Computed values

At the HSE06 on r2SCAN geometries level, a Ga atom (bonded to 5 O at 1.79 to 2.27 Å) in amorphous 1:3:6 indium-gallium-zinc oxide (defect-free quenched configuration #5) (remark: such values missed their lab check; a learned potential made the glass; the sign means little, as η is near 1) shows a ⁷¹Ga NMR quadrupolar coupling parameter C_Q of 28.9 MHz.

At the r2SCAN-D4//ωB97X-D3(BJ) level, the gas-phase reaction Ni(tmeda)Cl2 + O → Ni(CH3N(CH3)CH2CHN(CH3)CH3)Cl2 + OH (tmeda: tetramethylethylenediamine) (remark: the same calculation in ωB97M-V missed its lab check on transition metals' reaction enthalpies; spin-contaminated) shows a molar reaction enthalpy ΔrH at T = 298 K of -107.2 kJ mol⁻¹.

At the r2SCAN level, the complex formed by C at the O position and W at the Hf position in monoclinic HfO2 (P2_1/c) (lowest formation energy configuration for each q) (remark: not checked against measurements) shows a trace of the relaxation volume tensor for q = -2, EF at the VBM of 6.9 Å3 and a relaxation volume in charge state -2 with the Fermi level at the conduction band minimum of 5.1 Å3.

According to r2SCAN+rVV10, the band of the rock of CH3 bonded to Ga (the lower in wavenumber of 2 such; 3 modes per cell) at the reacting site after the step GaMe3 → GaMe2* + Me* on clean Ru(0001) (1.0 nm² supercell) (remark: not checked against measurements; the product may have lower forms) has an infrared intensity per cell for polarization perpendicular to the surface of 0.4 km/mol.

At the BEEF-vdW on rev-vdW-DF2 geometries level, an ordered monolayer of the phosphonic acid C12H11O3P (R-PO(OH)2 → RPO3H* + ½ H2, R = biphenyl-4-yl) on clean Ir(111) (packing density 5.24 molecules/nm², 2 per supercell) (remark: this kind of calculation missed its lab check; such changes were mostly too negative) shows a work function shift relative to the uncoated surface of -3.10 eV.

According to PBEsol, the polar orthorhombic Pca21 phase of HfO2 codoped with nitrogen on 3.12% and hydrogen on 3.12% of the anion sites (homogeneous switching via polar/spacer layer exchange, stress-free Hf32O60N2H2 cell) (remark: not checked against measurements) has an E_reversed − E_initial (dopants fixed in place) of 38.0 meV per formula unit and a Psp (half the switching charge along c) of 52.8 μC cm⁻².

At the rev-vdW-DF2//r2SCAN+rVV10 level, a neutral Y atom on Ga's site in H-covered GaN(000-1) (H on three top atoms in four, 1.05 nm² cell) (remark: r2SCAN+rVV10 missed its lab check; includes a rearrangement of the surface) shows an E(layer 4) − E(layer 6) of -0.20 eV.

According to rev-vdW-DF2, cyclo[CH(SiH2)CHCHCHCH]* → cyclo[CH(SiH)CHCHCHCH]* + H* over Si-terminated HfSi(210) in the b < c < a axis setting (remark: this method missed its lab check) has a forward activation barrier from the adsorbed reactant of 0.35 eV.

According to HSE06 ΔSCF on r2SCAN+rVV10 geometries, a Cl atom (bonded to Al of the surface; accepting an H bond from N) of reacted SiH2Cl2 (split into ClFH2Si (with F from the slab, with no bond to the surface) and Cl (on Al)) on AlN(10-10), with one F on each top Al and one H on each top N (adsorption density 1.08 nm⁻²) (remark: its lab check passed, but had no case like this; other products may be lower) has a Cl 2p3/2 binding energy (referenced to the vacuum level of the adsorbate-free surface, calibrated to one measured line) of 205.25 eV.

At the TASK level, a V_O carrying 2 extra F atoms near the SiO2 interface with the polar faces of Al0.25Ga0.75N (interface 1, a-SiO2 on the metal face of Al0.25Ga0.75N(0001), 1.0 Å into the SiO2) (remark: one site in one model; one charge is only metastable; the same calculation in HSE06 missed its lab check) shows a +1/0 trap level above the Al0.25Ga0.75N valence band edge of -1.28 eV.

According to HSE06 on r2SCAN+rVV10 geometries, tetragonal P42/nmc ZrO2 with Mg and Mo substituting 3.12% and 3.12% of the cations, respectively (zero stress, one Zr30MgMoO64 special quasirandom structure (SQS)) (remark: not checked against measurements) has a calculated band gap (counting any defect levels) of 3.6 eV.

According to one-shot HSE06 on r2SCAN+rVV10 orbitals and geometries, a free-standing (110) film of 6 cation layers cut from rutile (P42/mnm) TiO2 (2×1 cell, bare, doped with 1 Zr for Ti per 38 Å² cell, dopants in the outermost cation layer) (remark: the same calculation in r2SCAN+rVV10 missed its lab check) has a segregation energy from the film's middle (negative if favorable) of 0.100 eV per Zr.